DFT-PBEsol gives NiRu3Co4Si3Ge (space group Pm) (remark: doubtful: the cell and its end members may not have kept one structure) a mixing energy relative to Ru4Co4Si3Ge and Ni4Co4Si3Ge in the Pm structure of -1.995 meV per atom.